DFT results

r2SCAN meta-GGA predicts that Ca4RhO6 (space group R-3c) has an electron occupation of the 4d subshell per rhodium atom of 7.0, a centre of gravity of the occupied Rh 4d states with respect to the Fermi energy of -3.62 eV, an electron occupation of the 2p subshell per oxygen atom of 5.2 and a centre of gravity of the occupied O 2p states with respect to the Fermi energy of -2.96 eV.

r2SCAN+rVV10 gives orthorhombic Rb2Rh3Se4 (rubidium rhodium selenide) (space group Fmmm, no. 69) an average QTAIM atomic volume of Rb of 26.7 Å3, an average QTAIM atomic volume of Rh of 19.6 Å3 and an average QTAIM atomic volume of Se of 28.6 Å3.

r2SCAN meta-GGA gives rhombohedral CaPd2Sb (calcium palladium antimonide) (space group R-3m, no. 166) an atomic volume of 21.7 Å3/atom.

r2SCAN+SOC gives cubic ordered Ga0.875Al0.125As (space group F-43m, no. 216) a r2SCAN Eg w/ SOC of 0.98 eV.

r2SCAN meta-GGA predicts that Fe3CoPt4 (space group Pmma) has a resistivity × MFP, worst axis of 13.1 ×10⁻¹⁶ Ω m² and a transport spin polarisation of 69 %.

r2SCAN+U predicts that Ca2TaMoO6 (space group P21/c) has a size of the spin moment per molybdenum atom with spin-orbit interaction included of 1.70 μB.

r2SCAN meta-GGA predicts that tetragonal Sc2Ir5InB2 (scandium iridium indium boride) (space group P4/mbm, no. 127) has a N_3d(EF) of Sc in states/(eV·Sc atom) of 0.13, a N_5d(EF) of Ir in states/(eV·Ir atom) of 0.15, a N_5s(EF) of In in states/(eV·In atom) of 0.006, a N_5p(EF) of In in states/(eV·In atom) of 0.064 and a N_2p(EF) of B in states/(eV·B atom) of 0.070.

r2SCAN+U predicts that Mn(VO)2(PO4)2·4H2O (space group I4/m) has an average QTAIM atomic volume of Mn of 9.9 Å3, an average QTAIM atomic volume of V of 8.1 Å3, an average QTAIM atomic volume of H of 1.8 Å3, an average QTAIM atomic volume of P of 2.7 Å3 and an average QTAIM atomic volume of O of 15.7 Å3.

r2SCAN meta-GGA predicts that rhombohedral strontium hexafluorogermanate (space group R-3, no. 148) has a bulk-to-shear modulus ratio of 1.05, a longitudinal speed of sound of 2.64 km/s, a transverse speed of sound of 1.71 km/s, an average elastic wave velocity vm of 1.87 km/s, a Debye temperature (ΘD) of 226 K and a lower limit of lattice thermal conductivity of 0.55 W/(m K).

HSE06 hybrid DFT gives orthorhombic K2B2S5 (space group Pnma, no. 62) a calculated energy band gap of 3.89 eV.

r2SCAN meta-GGA predicts that rhombohedral Zr4P3S (space group R-3m, no. 166) has a single-crystal elastic constant C11 of 231 GPa, a single-crystal elastic constant C12 of 71.3 GPa, a single-crystal elastic constant C13 of 94.8 GPa, a single-crystal elastic constant C33 of 189 GPa, a single-crystal elastic constant C44 of 100 GPa and a single-crystal elastic constant C14 of -36.3 GPa.

r2SCAN+rVV10 shifted to the HSE06 gap predicts that monoclinic C10H10N6O (space group C2/c, no. 15) has a lowest photon energy with direct absorption coefficient α_dir ≥ 1 μm⁻¹ of 4.34 eV, a calculated onset–gap separation (E_onset − E_gap) of 0.00 eV, a lowest photon energy with direct absorption coefficient α_dir ≥ 10 μm⁻¹ of 4.40 eV, a direct absorption coefficient at 589 nm of 0.00 per μm and a theoretical maximum power conversion efficiency of a 0.5 μm thick solar cell from direct absorption of 0.0 %.